{"formula": "gas-phase reaction ReCp(CO)2(NH3) → ReCp(CO)(NH3) + CO", "xc": "r2SCAN-D4//PBE0-D3(BJ)", "remark": "not checked against measurements", "bond dissociation enthalpy, ΔH_298 [kJ/mol]": 298.5}
{"formula": "gas-phase reaction B(tBu)Cl2 → BCl2 + tBu", "xc": "ωB97M(2)//PBE0-D3(BJ)", "remark": "not checked against measurements", "bond dissociation enthalpy, ΔH_298 [kJ/mol]": 412.7}
{"formula": "gas-phase reaction SeMe(nPr) → SeMe + nPr", "xc": "ωB97M-V//PBE0-D3(BJ)", "bond dissociation enthalpy, ΔH_298 [kJ/mol]": 252.8, "Gibbs free energy of reaction at 298 K and 1 bar [kJ/mol]": 201, "Gibbs free energy of reaction at 500 K and 1 bar [kJ/mol]": 165, "Gibbs free energy of reaction at 700 K and 1 bar [kJ/mol]": 128}
{"formula": "the gas-phase reaction Ta(SiH3)Cl4 → Ta(SiH3)Cl3 + Cl", "xc": "ωB97M-V//PBE0-D3(BJ)", "bond dissociation enthalpy, ΔH_298 [kJ/mol]": 368.6, "Gibbs free energy of reaction at 298 K and 1 bar [kJ/mol]": 327, "Gibbs free energy of reaction at 500 K and 1 bar [kJ/mol]": 299, "Gibbs free energy of reaction at 700 K and 1 bar [kJ/mol]": 272}
{"formula": "gas-phase reaction WF2(OH)4 → WF(OH)4 + F", "xc": "ωB97M(2)//PBE0-D3(BJ)", "bond dissociation enthalpy, ΔH_298 [kJ/mol]": 446.1}
{"formula": "gas-phase reaction InCl2(acac) → InCl2 + acac", "case": "acac: acetylacetonato", "xc": "ωB97M-V//PBE0-D3(BJ)", "remark": "not checked against measurements", "bond dissociation enthalpy, ΔH_298 [kJ/mol]": 365.2, "Gibbs free energy of reaction at 298 K and 1 bar [kJ/mol]": 303, "Gibbs free energy of reaction at 500 K and 1 bar [kJ/mol]": 259, "Gibbs free energy of reaction at 700 K and 1 bar [kJ/mol]": 215}
{"formula": "gas-phase reaction MnI2 → MnI + I", "xc": "CCSD(T)//PBE0-D3(BJ)", "bond dissociation enthalpy, ΔH_298 [kJ/mol]": 310.7}
{"formula": "gas-phase reaction Sr(NH2)2 → Sr(NH2) + NH2", "xc": "ωB97M(2)//PBE0-D3(BJ)", "remark": "not checked against measurements", "bond dissociation enthalpy, ΔH_298 [kJ/mol]": 297.9}
{"formula": "gas-phase reaction GeMe3(OCH2CF3) → GeMe3 + OCH2CF3", "xc": "CCSD(T)//PBE0-D3(BJ)", "remark": "not checked against measurements", "bond dissociation enthalpy, ΔH_298 [kJ/mol]": 416.8}
{"formula": "the gas-phase reaction ZnCp2 → ZnCp + Cp", "xc": "ωB97M-V//PBE0-D3(BJ)", "remark": "not checked against measurements", "bond dissociation enthalpy, ΔH_298 [kJ/mol]": 247.3, "Gibbs free energy of reaction at 298 K and 1 bar [kJ/mol]": 198, "Gibbs free energy of reaction at 500 K and 1 bar [kJ/mol]": 162, "Gibbs free energy of reaction at 700 K and 1 bar [kJ/mol]": 126}
{"formula": "the gas-phase reaction Ti(OH)(OMe)3 → Ti(OMe)3 + OH", "xc": "r2SCAN-D4//PBE0-D3(BJ)", "remark": "not checked against measurements", "bond dissociation enthalpy, ΔH_298 [kJ/mol]": 450.5}
{"formula": "gas-phase reaction Ni(CO)3(PMe3) → Ni(CO)2(PMe3) + CO", "xc": "PBE0-D3(BJ)", "remark": "this method missed its lab check", "bond dissociation enthalpy, ΔH_298 [kJ/mol]": 129.3, "ΔS_rxn at 298 K and 1 bar [J/(mol K)]": 170}
{"formula": "gas-phase reaction GaCl3(NCMe) → GaCl3 + MeCN", "case": "NCMe: acetonitrile", "xc": "PBE0-D3(BJ)", "remark": "this method missed its lab check", "bond dissociation enthalpy, ΔH_298 [kJ/mol]": 85.4, "ΔS_rxn at 298 K and 1 bar [J/(mol K)]": 137}
{"formula": "gas-phase reaction Zn(iPr)2 → Zn(iPr) + iPr", "xc": "ωB97M(2)//PBE0-D3(BJ)", "remark": "the same calculation in ωB97M-V missed its lab check", "bond dissociation enthalpy, ΔH_298 [kJ/mol]": 259.0}
{"formula": "gas-phase reaction SiF3(NiPr2) → SiF3 + NiPr2", "xc": "ωB97M-V//PBE0-D3(BJ)", "remark": "not checked against measurements", "bond dissociation enthalpy, ΔH_298 [kJ/mol]": 445.3, "Gibbs free energy of reaction at 298 K and 1 bar [kJ/mol]": 388, "Gibbs free energy of reaction at 500 K and 1 bar [kJ/mol]": 348, "Gibbs free energy of reaction at 700 K and 1 bar [kJ/mol]": 309}
{"formula": "gas-phase reaction ZnCl(OH) → Zn(OH) + Cl", "xc": "ωB97M(2)//PBE0-D3(BJ)", "bond dissociation enthalpy, ΔH_298 [kJ/mol]": 435.8}
{"formula": "gas-phase reaction TeMe → Te + Me", "xc": "ωB97M(2)//PBE0-D3(BJ)", "remark": "spin-orbit coupling is treated only roughly", "bond dissociation enthalpy, ΔH_298 [kJ/mol]": 232.2}
{"formula": "gas-phase reaction PMe2Cl → PMe2 + Cl", "xc": "PBE0-D3(BJ)", "bond dissociation enthalpy, ΔH_298 [kJ/mol]": 351.6, "ΔS_rxn at 298 K and 1 bar [J/(mol K)]": 135}
{"formula": "gas-phase reaction SiH3(OEt) → SiH3 + OEt", "xc": "r2SCAN-D4//PBE0-D3(BJ)", "remark": "not checked against measurements", "bond dissociation enthalpy, ΔH_298 [kJ/mol]": 423.4}
{"formula": "gas-phase reaction ZrCl3(OtBu) → ZrCl3 + OtBu", "xc": "r2SCAN-D4//PBE0-D3(BJ)", "remark": "not checked against measurements", "bond dissociation enthalpy, ΔH_298 [kJ/mol]": 483.0}
{"formula": "the gas-phase reaction Cu(hfac)(SMe2) → Cu(hfac) + Me2S", "case": "hfac: hexafluoroacetylacetonato", "xc": "ωB97M(2)//PBE0-D3(BJ)", "remark": "this method missed its lab check", "bond dissociation enthalpy, ΔH_298 [kJ/mol]": 156.5}
{"formula": "gas-phase reaction Li(acnac) → Li + acnac", "case": "acnac: 4-methylamino-3-penten-2-onato", "xc": "PBE0-D3(BJ)", "remark": "not checked against measurements", "bond dissociation enthalpy, ΔH_298 [kJ/mol]": 419.0, "ΔS_rxn at 298 K and 1 bar [J/(mol K)]": 141}
{"formula": "gas-phase reaction SiH3(OiPr) → SiH2(OiPr) + H", "xc": "ωB97M(2)//PBE0-D3(BJ)", "bond dissociation enthalpy, ΔH_298 [kJ/mol]": 386.9}
{"formula": "gas-phase reaction WCl5(OMe) → WCl5 + OMe", "xc": "PBE0-D3(BJ)", "remark": "not checked against measurements; spin-orbit coupling is treated only roughly", "bond dissociation enthalpy, ΔH_298 [kJ/mol]": 256.4, "ΔS_rxn at 298 K and 1 bar [J/(mol K)]": 172}